ZnGa2SiAs4 in I-42m, interstitial Cl by the study of a defect in DD-RSH-CAM (with r2SCAN's lattice and size correction) -> defect's donor level by DD-RSH-CAM, below the conduction-band bottom 0.67 eV, defect's acceptor level by DD-RSH-CAM, above the valence-band top 1.16 eV, defect's deepest level by DD-RSH-CAM, from the nearer band edge 0.67 eV
GaGeO3 in P-31m, Zn on Ga's site by the study of a defect in DD-RSH-CAM (with r2SCAN's lattice and size correction) -> defect's donor level by DD-RSH-CAM, below the conduction-band bottom 4.07 eV, defect's acceptor level by DD-RSH-CAM, above the valence-band top 1.36 eV, defect's deepest level by DD-RSH-CAM, from the nearer band edge 1.36 eV
4H-SiC in P63mc, interstitial Cd by the study of a defect in DD-RSH-CAM (with r2SCAN's lattice and size correction) -> defect's donor level by DD-RSH-CAM, below the conduction-band bottom 1.23 eV
wurtzite zinc telluride in P6₃mc, point defect Agᵢ by the study of a defect in DD-RSH-CAM (with r2SCAN+rVV10's lattice and size correction) -> defect's donor level by DD-RSH-CAM, below the conduction-band bottom 0.59 eV, defect's acceptor level by DD-RSH-CAM, above the valence-band top 2.65 eV, defect's deepest level by DD-RSH-CAM, from the nearer band edge 0.59 eV
orthorhombic Bi₂ZnO₅ (bismuth zinc oxide) in Pbca, point defect Znᵢ by the study of a defect in DD-RSH-CAM (with r2SCAN's lattice and size correction) -> defect's donor level by DD-RSH-CAM, below the conduction-band bottom 0.29 eV, defect's deepest level by DD-RSH-CAM, from the nearer band edge 0.29 eV
cubic Ga₈As₇P in F-43m, point defect V_As by a hydrogen-like model (on r2SCAN's band mass) (remark: a hydrogen-like estimate) -> defect's donor level by DD-RSH-CAM, below the conduction-band bottom 0.01 eV
monoclinic Sr₂MgTeO₆ in C2/m, point defect V_O by the study of a defect in DD-RSH-CAM (with r2SCAN's lattice and size correction) -> defect's donor level by DD-RSH-CAM, below the conduction-band bottom 3.24 eV, defect's deepest level by DD-RSH-CAM, from the nearer band edge 3.29 eV
LiNbO3-type lithium tantalate, point defect Zr_Ta by the study of a defect in DD-RSH-CAM (with r2SCAN's lattice and size correction) -> defect's donor level by DD-RSH-CAM, below the conduction-band bottom 4.79 eV, defect's acceptor level by DD-RSH-CAM, above the valence-band top 1.89 eV, defect's deepest level by DD-RSH-CAM, from the nearer band edge 1.89 eV
monoclinic BaIn₂O₄ (barium indium oxide) in P2₁/c, point defect Cu_Ba by the study of a defect in DD-RSH-CAM (with r2SCAN's lattice and size correction) -> defect's donor level by DD-RSH-CAM, below the conduction-band bottom 2.45 eV, defect's deepest level by DD-RSH-CAM, from the nearer band edge 1.47 eV
monoclinic zinc azide in C2, point defect Hᵢ by the study of a defect in DD-RSH-CAM (with r2SCAN's lattice and size correction) -> defect's donor level by DD-RSH-CAM, below the conduction-band bottom 3.35 eV, defect's acceptor level by DD-RSH-CAM, above the valence-band top 4.02 eV, defect's deepest level by DD-RSH-CAM, from the nearer band edge 3.35 eV, formation energy of interstitial H⁺ at the valence-band top, from H2 gas, by DD-RSH-CAM -2.24 eV
baddeleyite-type hafnium oxide, point defect Y_Hf by the study of a defect in DD-RSH-CAM (with r2SCAN's lattice and size correction) -> defect's donor level by DD-RSH-CAM, below the conduction-band bottom 5.39 eV, defect's acceptor level by DD-RSH-CAM, above the valence-band top 1.48 eV, defect's deepest level by DD-RSH-CAM, from the nearer band edge 1.48 eV
defect chalcopyrite zinc gallium selenide, point defect Mg_Ga by the study of a defect in DD-RSH-CAM (with r2SCAN+rVV10's lattice and size correction) -> defect's donor level by DD-RSH-CAM, below the conduction-band bottom 2.52 eV, defect's acceptor level by DD-RSH-CAM, above the valence-band top 0.55 eV, defect's deepest level by DD-RSH-CAM, from the nearer band edge 0.55 eV
zincblende gallium arsenide in F-43m, point defect Beᵢ by the study of a defect in DD-RSH-CAM (with r2SCAN's lattice and size correction) -> defect's donor level by DD-RSH-CAM, below the conduction-band bottom 0.14 eV, defect's deepest level by DD-RSH-CAM, from the nearer band edge 0.39 eV
cubic Cd₃BeTe₄ (cadmium beryllium telluride) in P-43m, point defect Fᵢ by the study of a defect in DD-RSH-CAM (with r2SCAN+rVV10's lattice and size correction) -> defect's donor level by DD-RSH-CAM, below the conduction-band bottom 2.36 eV, defect's acceptor level by DD-RSH-CAM, above the valence-band top 1.35 eV, defect's deepest level by DD-RSH-CAM, from the nearer band edge 1.05 eV
rhombohedral Bi₃InO₆ (bismuth indium oxide) in R-3, point defect Liᵢ by the study of a defect in DD-RSH-CAM (with r2SCAN's lattice and size correction) -> defect's donor level by DD-RSH-CAM, below the conduction-band bottom 0.77 eV, defect's acceptor level by DD-RSH-CAM, above the valence-band top 3.42 eV, defect's deepest level by DD-RSH-CAM, from the nearer band edge 0.77 eV
monoclinic silicon disulfide in P2₁/c, point defect Te_Si by the study of a defect in DD-RSH-CAM (with r2SCAN+rVV10's lattice and size correction) -> defect's donor level by DD-RSH-CAM, below the conduction-band bottom 3.64 eV, defect's acceptor level by DD-RSH-CAM, above the valence-band top 3.51 eV, defect's deepest level by DD-RSH-CAM, from the nearer band edge 1.49 eV
Hg2CdS3 in Cc, Hg on Cd's site by the study of a defect in DD-RSH-CAM (with r2SCAN+rVV10's lattice and size correction) -> defect's donor level by DD-RSH-CAM, below the conduction-band bottom 1.01 eV, defect's deepest level by DD-RSH-CAM, from the nearer band edge 0.18 eV
zinc silicate phase IV, point defect Li_Zn by the study of a defect in DD-RSH-CAM (with r2SCAN's lattice and size correction) -> defect's donor level by DD-RSH-CAM, below the conduction-band bottom 4.96 eV, defect's acceptor level by DD-RSH-CAM, above the valence-band top 2.49 eV, defect's deepest level by DD-RSH-CAM, from the nearer band edge 2.49 eV
In4As3P in Pmm2, interstitial Li by a hydrogen-like model (on r2SCAN+rVV10's band mass) (remark: a hydrogen-like estimate) -> defect's donor level by DD-RSH-CAM, below the conduction-band bottom 0.00 eV, defect's deepest level by DD-RSH-CAM, from the nearer band edge 0.00 eV
Ba2Y2O5 in C2/m, interstitial C by the study of a defect in DD-RSH-CAM (with r2SCAN's lattice and size correction) -> defect's donor level by DD-RSH-CAM, below the conduction-band bottom 1.34 eV, defect's deepest level by DD-RSH-CAM, from the nearer band edge 2.40 eV
trigonal Ca₂MgO₃ (calcium magnesium oxide) in P-3m1, point defect Mg_Ca by the study of a defect in DD-RSH-CAM (with r2SCAN's lattice and size correction) -> defect's donor level by DD-RSH-CAM, below the conduction-band bottom 6.18 eV, defect's deepest level by DD-RSH-CAM, from the nearer band edge 1.40 eV
cubic GaAl₃As₄ (gallium aluminum arsenide) in P-43m, point defect Cᵢ by the study of a defect in DD-RSH-CAM (with r2SCAN's lattice and size correction) -> defect's donor level by DD-RSH-CAM, below the conduction-band bottom 1.50 eV, defect's acceptor level by DD-RSH-CAM, above the valence-band top 1.67 eV
monoclinic AgZnGaTe₃ (silver zinc gallium telluride) in Cm, point defect In_Zn by a hydrogen-like model (on r2SCAN+rVV10's band mass) (remark: a hydrogen-like estimate) -> defect's donor level by DD-RSH-CAM, below the conduction-band bottom 0.01 eV, defect's deepest level by DD-RSH-CAM, from the nearer band edge 0.01 eV
beta-tin monosulfide in Cmcm, point defect Snᵢ by a hydrogen-like model (on r2SCAN+rVV10's band mass) (remark: a hydrogen-like estimate) -> defect's donor level by DD-RSH-CAM, below the conduction-band bottom 0.00 eV, defect's deepest level by DD-RSH-CAM, from the nearer band edge 0.00 eV
BaMgO2 in P3121, interstitial H by the study of a defect in DD-RSH-CAM (with r2SCAN's lattice and size correction) -> defect's donor level by DD-RSH-CAM, below the conduction-band bottom 1.98 eV, defect's acceptor level by DD-RSH-CAM, above the valence-band top 4.39 eV, defect's deepest level by DD-RSH-CAM, from the nearer band edge 1.98 eV, formation energy of interstitial H⁺ at the valence-band top, from H2 gas, by DD-RSH-CAM -3.04 eV
orthorhombic ScAl₃N₄ (scandium aluminum nitride) in Amm2, point defect Mg_Sc by the study of a defect in DD-RSH-CAM (with r2SCAN's lattice and size correction) -> defect's donor level by DD-RSH-CAM, below the conduction-band bottom 4.36 eV, defect's acceptor level by DD-RSH-CAM, above the valence-band top 1.57 eV, defect's deepest level by DD-RSH-CAM, from the nearer band edge 1.57 eV
tetragonal Ag₃InGa₂Se₆ (silver indium gallium selenide) in I-4, point defect Mgᵢ by the study of a defect in DD-RSH-CAM (with r2SCAN+rVV10's lattice and size correction) -> defect's donor level by DD-RSH-CAM, below the conduction-band bottom 0.14 eV, defect's deepest level by DD-RSH-CAM, from the nearer band edge 0.14 eV
monoclinic Ag₂HgGeTeS₃ in Cm, point defect Fᵢ by the study of a defect in DD-RSH-CAM (with r2SCAN+rVV10's lattice and size correction) -> defect's donor level by DD-RSH-CAM, below the conduction-band bottom 0.74 eV, defect's acceptor level by DD-RSH-CAM, above the valence-band top 0.33 eV, defect's deepest level by DD-RSH-CAM, from the nearer band edge 0.33 eV
cubic Zn₃BeSe₄ (zinc beryllium selenide) in P-43m, point defect Ag_Zn by the study of a defect in DD-RSH-CAM (in r2SCAN's lattice) -> defect's donor level by DD-RSH-CAM, below the conduction-band bottom 3.48 eV, defect's acceptor level by DD-RSH-CAM, above the valence-band top 0.83 eV, defect's deepest level by DD-RSH-CAM, from the nearer band edge 0.83 eV
tetragonal cadmium diphosphide, point defect V_Cd by the study of a defect in DD-RSH-CAM (with r2SCAN's lattice and size correction) -> defect's donor level by DD-RSH-CAM, below the conduction-band bottom 1.92 eV, defect's acceptor level by DD-RSH-CAM, above the valence-band top 0.62 eV, defect's deepest level by DD-RSH-CAM, from the nearer band edge 0.89 eV
olivine magnesium orthosilicate, point defect Al_Si by the study of a defect in DD-RSH-CAM (with r2SCAN's lattice and size correction) -> defect's donor level by DD-RSH-CAM, below the conduction-band bottom 7.54 eV, defect's acceptor level by DD-RSH-CAM, above the valence-band top 3.09 eV, defect's deepest level by DD-RSH-CAM, from the nearer band edge 3.09 eV
rhombohedral BaSrO₂ (barium strontium oxide) in R-3m, point defect Seᵢ by the study of a defect in DD-RSH-CAM (on r2SCAN's structures) -> defect's donor level by DD-RSH-CAM, below the conduction-band bottom 3.18 eV, defect's acceptor level by DD-RSH-CAM, above the valence-band top 3.87 eV, defect's deepest level by DD-RSH-CAM, from the nearer band edge 2.19 eV